{"compound": "N_O + H near the interface of amorphous HfO2 on amorphous In3GaZn2O8", "system": "within non-crystalline In3GaZn2O8, 0.5 Å from interface no. 1", "method": "HSE06", "remark": "one site in one model; includes a wider rearrangement of the stack; not checked against measurements", "dissociation energy for release of a free H atom, EF = E_CBM of a-In3GaZn2O8 [eV]": 4.23}
{"compound": "the aqueous cleavage of the Zr-O bond of Zr(OH)3-OZr(OH)3 (a cluster model of ZrO2) by F⁻", "system": "4 further explicit waters, etchant at 1 mol/L, a path on which the metal first binds the new group", "method": "r2SCAN-D4/SMD//B3LYP-D4", "remark": "this method missed its lab check; the change with temperature is unreliable; the metal has fewer neighbors than in many solids, so may react far more easily than its film; the metal may hold too few waters; ωB97M-V's barriers on metals are below measured ones; forms with a further bridge, which can be much lower, were left out", "log10 of the Eyring rate constant per bond (s⁻¹) at 80 °C and 1 M etchant": 6.1}
{"compound": "a-InGaZnO (In:Ga:Zn = 3:1:2)", "system": "nearest metal to an H on metal at an O vacancy holding one H (charge -1; with two electrons trapped on metals)", "method": "r2SCAN ΔSCF", "remark": "not checked against measurements; a learned potential made the glass; without the cell's charged background, about 0.2 eV higher per unit of positive charge; most sites may ionize in a larger cell; some sites aren't minima in HSE06; some sites include a lasting rearrangement of the glass; most sites are probably less stable than at charge +1", "In 3d BE shift vs. the defect-free film's In mean (average of 7 In sites) [eV]": -0.03, "ΔEB(In 3d) relative to the In average in the defect-free film (minimum of 7 In sites) [eV]": -0.20, "XPS binding-energy shift of In 3d from the indium average in the defect-free film (highest value among 7 sites where the probed atom is In) [eV]": 0.19, "relative In 3d binding energy (In mean in the defect-free film set to zero), mean across the 4 sites with 4 O + 1 H coordination [eV]": -0.04, "relative In 3d binding energy (In mean in the defect-free film set to zero), mean across the 3 sites with 5 O + 1 H coordination [eV]": -0.03}
{"compound": "F on O's site in amorphous In-Ga-Zn oxide (In:Ga:Zn = 4:2:3)", "system": "at an O site originally bonded to In at 2.07 Å, In at 2.10 Å, In at 2.17 Å", "method": "HSE06", "remark": "a learned potential made the glass; not checked against measurements; one site in one model", "Fermi level, counted upwards from the conduction band minimum, at which the ion takes two electrons and parts into a neutral O vacancy and a distant ion (charge +1) [eV]": 0.65}
{"compound": "rutile GeO2:Cl (P42/mnm) with Cl_O on 1.04% of O sites, 7.5×10²⁰ cm⁻³", "system": "periodic array of neutral dopants, at the undoped r2SCAN lattice, site symmetry mm2", "method": "r²SCAN", "remark": "not checked against measurements", "mean NN distance dNN of Cl [angstrom]": 2.184, "d_min(Cl–NN) [angstrom]": 2.176, "longest Cl nearest-neighbor bond length [angstrom]": 2.188, "displacement of the Cl atom from its ideal lattice site [angstrom]": 0.09, "average nearest-neighbor distance of the replaced atom in the undoped crystal [angstrom]": 1.888}
{"compound": "wurtzite GaN", "space_group": "P63mc", "system": "Mn on Ga's site next to O on N's site, charge 0, spin 5/2, about Cs symmetry, nucleus: N with 3 Ga at 1.90 to 1.92 Å and 1 Mn at 2.05 Å, 2.05 Å from the atom with the most spin, mean of 3 alike", "method": "HSE06", "p contribution to the site's PAW-sphere spin magnetisation [electrons]": 0.016}
{"compound": "a-InGaZnO4 terminated by OH at an areal density of 6.9 nm⁻²", "system": "band of the O-H stretch of OH bonded to Al (one mode per cell) at the reacting site after the step O-AlMe(OiPr)* + H2O → O-Al(OH)(OiPr)* + CH4 (earlier: AlMe2(OiPr) monomer binds at O-H and loses Me as CH4), supercell cross-section 1.2 nm²", "method": "rev-vdW-DF2", "remark": "one small patch, and a learned potential made the glass; the product may have lower forms", "bond length averaged over the stretching bonds [angstrom]": 0.965}
{"compound": "zinc-blende GaAs", "space_group": "F-43m", "system": "interstitial Ni, in the lowest form on its migration path", "method": "PBEsol", "remark": "the same calculation in r2SCAN missed its lab check", "minimum principal component of the elastic dipole tensor for q = 0 (positive = expansive) [eV]": 2.2, "second-largest principal component of the elastic dipole tensor for charge state 0 (positive if the defect expands the lattice) [eV]": 2.2, "P1 in the 0 charge state (elastic dipole principal values ordered P1 ≥ P2 ≥ P3, positive for dilatation of the crystal) [eV]": 4.9}